- HfZrCN [P3m1, No. 156]: r2SCAN+rVV10 average volume per atom 12 Å^3/atom
- NaGe5 [P-42_1m, No. 113], under uniaxial strain of -1% in the [110] direction: DFT-PBEsol average volume per atom 20 Å^3/atom
- Sb4STe5 [Pm, No. 6], under uniaxial strain of -1.5% in the [001] direction: PBE+D3(BJ) average volume per atom 30 Å^3/atom
- In2Ga2AlSb5 [R3m, No. 160], -0.75% isotropic strain within the (0001) plane: DFT-r2SCAN average volume per atom 31 Å^3/atom